At the DFT (PBE) level, orthorhombic Al6PAs3Sb2 (Pmm2) shows a calculated energy gap of 0.8 eV. At the DFT (r2SCAN) level, a sheet of MoSSe (-1.5% biaxial strain in its plane) (remark: without LO-TO splitting) shows a top zone-centre optical mode of 431 cm-1.